Calculated properties

crystal; space group; case; method; Os quadrupole coupling constant [mm/s]; electric field gradient V_zz at Os [×10²¹ V/m²]; Os quadrupolar asymmetry parameter η_Q
Ca3OsN3; P63/m; 189Os Mössbauer spectrum; r2SCAN; 23.99; 33.7; 0.00
orthorhombic RbOsCl2F6; Pmmn; osmium-189 Mössbauer spectra; r2SCAN+rVV10; -1.08; -1.52; 0.94